Simulation summary

| crystal | case | theory | remark | result |
|---|---|---|---|---|
| pristine Al(111) | surface Al atom (bonded to 9 Al, and to Al of the adsorbate; 0.1 Å below the adsorbate-free surface's top heavy atom; one of 2 alike) beside the adsorbed product of the step AlCl3 → AlCl2* + Cl*, θ = 0.91 nm⁻² | r2SCAN ΔSCF on r2SCAN+rVV10 geometries | its lab check passed, but had no case like this; the product may have lower forms | Al 2p3/2 core-level binding energy (CLBE, Fermi-level reference, aligned to one measured peak) 72.37 eV; Al 2p3/2 binding energy shift relative to the substrate peak -0.28 eV; initial-state term of ΔEB(Al 2p3/2) relative to the substrate line -0.30 eV; Al 2p3/2 XPS shift due to final-state effects, measured from the substrate's own peak 0.02 eV |
| [La(C3H2O4)2(H2O)7]⁻(aq) | tricapped trigonal prismatic, singlet, ligand bound by 2 carboxyl O; ligand, in any protonation state: malonate | B3LYP-D4/C-PCM with no outer waters | - | d(O–H) of the most positively charged hydrogen 0.970 angstrom; zero-point vibrational energy 730.8 kJ mol⁻¹; coordination number of lanthanum 9 |
| amorphous InGaZnO_x (In/Ga/Zn molar ratio 1/3/2) | O atom (neighbours Ga at 1.87 Å (which has 4 O), Zn at 2.02 Å (5 O), Zn at 2.04 Å (4 O)), melt-quench model no. 7, without defects, 1 eV smearing, energy calibration from the experimental ZnO peak position | r2SCAN with half a core hole | not checked against measurements; a learned potential made the glass | σ_peak (O K-edge absorption, 1st of 4 peaks) 1.43 Mb; peak absorption cross section at the oxygen K edge (2nd peak out of 4) 0.95 Mb; O K-edge NEXAFS cross section at the 3rd of 4 maxima 0.71 Mb; O K-edge XAS peak cross-section (peak 4 of 4) 0.53 Mb |
| hydroxylated wurtzite ZnO(0001) (5.6 bridging OH/nm²) | C atom (in C2H6InO; bonded to 2 H, C and In) of the adsorbed product of the step O-InEt2* + H2O → O-InEt(OH)* + C2H6 (earlier: InEt3 binds at O-H and loses Et as C2H6), θ = 0.92 nm⁻² | PBEsol ΔSCF on r2SCAN+rVV10 geometries | not checked against measurements; the slab has an unscreened polarization field; the product may have lower forms | core-level C 1s binding-energy shift (relative to C bonded to 2 H, C and In in gaseous InEt3) -1.55 eV |
| amorphous Ga-Zn oxide (Ga:Zn = 2:1) | Ga atom (bonded to 4 O and 1 H; to 4 O without the defect; 1.82 Å from the defect) at an O vacancy with one H 2.3 Å away (charge -1; as H on metal; the missing O was bonded to 2 Ga and 1 Zn; the metals nearest to the vacant site are Zn at 1.2 Å, Ga at 1.7 Å, Ga at 2.5 Å, Ga at 3.0 Å and Ga at 3.1 Å) | r2SCAN meta-GGA | such values missed their lab check; a learned potential made the glass; metals trap two of the electrons | C_Q(⁷¹Ga) -5.3 MHz; asymmetry ηQ of the quadrupole coupling tensor 0.30 |
| Hf0.5Zr0.5O2 in the tetragonal P42/nmc phase with 6.25% strontium and 6.25% tungsten substitution on the cation sublattice | zero external stress, random alloy modelled by one Hf14Zr14Sr2W2O64 SQS | r2SCAN+rVV10 | not checked against measurements; the tetragonal cell is distorted, and is tetragonal only on average | pseudocubic lattice parameter, shortest axis 5.099 angstrom; pseudocubic lattice parameter bpc, with apc ≤ bpc ≤ cpc 5.102 angstrom; longest pseudocubic lattice parameter 5.257 angstrom |
| a single Pt adatom on bare rutile TiO2(110) | unreacted with the surface | HSE06+D3(BJ)//r2SCAN+rVV10 | the same calculation in r2SCAN+rVV10 missed its lab check; depends on the slab's thickness | energy released on adsorbing a free atom from vacuum (positive if exothermic) 2.28 eV |
| bare θ-TaN(0001), ending in Ta | ordered monolayer of the phosphonic acid C10H6F17O3P (R-PO(OH)2 → RPO3H* + ½ H2, R = 1H,1H,2H,2H-perfluorodecyl), 3.84 molecules/nm², 2 per cell | rev-vdW-DF2 | this kind of calculation missed its lab check; such tilts were far too large; a head's P has sunk onto the metal, so it's no plain phosphonate; a packing that reacted further is lower, so the layer may not last; a proton has passed between the heads, so the equation gives their average form | mean tilt angle θ of the tails relative to the surface normal 20.5 ° |
| aqueous conversion of [VO(C6H5O7)(OH)(H2O)]⁻ (distorted octahedral, singlet, ligand bound by 1 alcohol O and 2 carboxyl O, protonated at carboxyl O) to [VO(C6H6O7)(OH)2]⁻ (trigonal bipyramidal, singlet, ligand bound by 1 alcohol O and 1 carboxyl O, protonated at carboxyl O ×2) | balanced by liquid water; ligand, in any protonation state: citrate | ωB97M-V/SMD//B3LYP-D4 with no outer waters | not checked against measurements | standard-state Gibbs free energy change (25 °C) 3.5 kJ mol⁻¹ |
| Ge(111) slab with a single H atom adsorbed on every top-layer atom | band of the symmetric C-H stretch of CH3 bonded to Si (3 modes per cell) at the reacting site after the step Ge-H* + SiMe3(NMe2) → Ge-SiMe3* + HNMe2, cell area 1.2 nm² | DFT (PBEsol) | the product may have lower forms | average bond length for the stretching mode 1.104 angstrom |
| amorphous In3GaZn2O8 with an amorphous HfO2 overlayer | Zn atom (bonded to 1 H at 1.79 Å and 3 O at 1.90 to 1.98 Å; bonded to the added H; 1.4 Å into the amorphous In3GaZn2O8 from the interface) at an O vacancy with added 2 H (charge +2; 0.4 Å into the amorphous In3GaZn2O8 from the interface) in a stack | r2SCAN ΔSCF on HSE06 geometries | atoms' shifts narrowly missed their lab check; one small model of the interface | Zn 2p core-level shift relative to the same atom in the defect-free structure 1.04 eV |
| bare Rh(111) | band of the symmetric Rh-O stretch of O bonded to C and three Rh (mixed with the motion of the slab's own bonds; skeletal bend at Rh bonded to O and 9 Rh; one mode per cell) at the reacting site before the step OMe* → O* + CH3* (earlier: OMe is adsorbed alone), 1.0 nm² cell | rev-vdW-DF2 | not checked against measurements | infrared band strength per cell for out-of-plane polarisation 1.0 km/mol |
| AlN (aluminum nitride) | nearest-neighbor Zn_Al–H_i pair, charge +1, spin 1/2, about Cs symmetry, nucleus: N with 4 Al at 1.89 to 1.91 Å, 2.98 Å from the atom with the most spin, mean of 2 alike | PBEsol on HSE06 geometries | - | isotropic hyperfine parameter A_iso of ¹⁴N 0.90 MHz; axial part b of the ¹⁴N hyperfine interaction (A∥ = a_iso + 2b) 2.42 MHz; CQ(¹⁴N) 0.29 MHz; site spin magnetisation (Voronoi-cell integration) 0.046 electrons |
| H_i in a-Sn-Zn-O (Sn:Zn = 1:2) | q = 0, H–Zn = 1.75 and 1.82 Å, nearest O at 2.26 Å from H | r2SCAN meta-GGA | a learned potential made the glass | Bader charge on H -0.16 e |
| atomic N adsorbed on diamond(111), with one H on each top C atom | θ = 1.14 nm⁻² | ωB97M-V//r2SCAN+rVV10 | not checked against measurements; at best metastable, as a reacted form is lower in r2SCAN+rVV10 | adsorption energy, negative when adsorption is favourable -0.08 eV; energy of adsorption from half an isolated N2 molecule 4.93 eV |
| amorphous InGaZnO_x (In/Ga/Zn molar ratio 2/1/3) | O atom (neighbours Ga at 1.86 Å (which has 4 O), Ga at 1.96 Å (5 O), In at 2.24 Å (6 O), Ga at 2.33 Å (5 O)), melt-quench model no. 1, without defects, 1 eV smearing, energy calibration from the experimental ZnO peak position | r2SCAN with half a core hole | not checked against measurements; a learned potential made the glass | σ_peak (O K-edge absorption, 1st of 2 peaks) 1.29 Mb; peak absorption cross section at the oxygen K edge (2nd peak out of 2) 0.82 Mb |